Computed values

- monoclinic VPt₃SSe₇ (Pm, #6), point defect Se_Pt× (site 3 of 3), periodic cell with 24 atoms: r²SCAN+D3(BJ) electronic density of states near the Fermi level (within about 0.4 eV) 0.341 states/eV per atom, spin polarization ratio near the Fermi energy 41.17 %, net μ_spin per cell 3.13 μ_B, largest local spin magnetic moment μ_spin 1.675 μ_B
- monoclinic tungsten diarsenide (WAs₂) (C2/m, #12), point defect Re_W, substitution level 1/12: DFT-HSE06 substitution energy E_sub 0.2 eV
- UBC (Cmcm), neutral H interstitial, 24-atom cell: DFT-HSE06 electronic density of states near the Fermi level (within about 0.4 eV) 0.633 states/eV per atom
- Ti4MoIr5 (P4/mmm), (110) surface, 8.1 Å film: rev-vdW-DF2 WF 4.5 eV
- Cs2RbFeF6 (Fm-3m): DFT (LDA) largest local spin magnetic moment μ_spin 4.276 μ_B
- V3CrMn (Cmcm), (001) surface, 6.1 Å film: r²SCAN+rVV10 WF 4.9 eV
- tetragonal Ti₂CO(110) surface (I4₁/amd, #141), slab thickness = 9.0 Å: DFT-PBEsol specific surface energy 2.8 J/m²
- monoclinic SrZn₃ intermetallic (C2/m, #12): DFT-PBEsol electronic density of states near the Fermi level (within about 0.4 eV) 0.480 states/eV per atom
- tetragonal Ta₂Cr intermetallic (I4/mmm, #139): OFR2 electronic density of states near the Fermi level (within about 0.4 eV) 1.121 states/eV per atom
- titanium indium nitride Ti₂InN, slab cut parallel to the (11-20) plane, film thickness ~9 Å, plane indexed on the ordered lattice, Ga replacing the outermost In atoms: DFT-PBEsol WF 3.5 eV
- thortveitite-type manganese(II) diarsenate(110) surface, slab thickness = 5.2 Å: BLYP+U (remark: not the ground state; doubtful: it includes the strain energy of another functional's geometry) specific surface energy 0.3 J/m²
- rhombohedral cesium potassium hydride Cs₄KH₅ (R-3m, #166): DFT (LDA) mh* (harmonic average over directions) 0.546 mₑ
- tetragonal yttrium bismuth oxide Y₂BiO₂ (I4/mmm, #139), point defect Sn_Bi, substitution level 1/5: vdW-DF3-opt2 electronic density of states near the Fermi level (within about 0.4 eV) 0.158 states/eV per atom
- Pd₈CuIn₂ intermetallic, slab cut parallel to the (100) plane, film thickness ~13 Å, plane indexed on the ordered lattice, Ag replacing the outermost In atoms: HSE03 theoretical VBM–CBM gap 0.0 eV
- rhombohedral calcium lanthanum yttrium telluride Ca₄LaY₃Te₈ (R-3m, #166), point defect S_Te (next to 3 Ca, 1 La and 2 Y), substitution level 1/16: DFT-r2SCAN electronic density of states near the Fermi level (within about 0.4 eV) 0.429 states/eV per atom
- zircon-type ZrSiO₄, point defect Rh_Si, substitution level 1/6: DFT-HSE06 substitution energy E_sub 9.5 eV